Simulation summary

Crystal; Space group; System; Method; Lowest optical-branch frequency at the BZ center (negative for an imaginary mode) [1/cm]
Bi2Mg2Ca; P-3m1, no. 164; uniaxial strain ∥ [0001]: +3%, transverse dimensions constant; DFT-PBEsol; 54.84
SbAl5PAs5; Cm; -; GFN1-xTB (tight binding); 24.63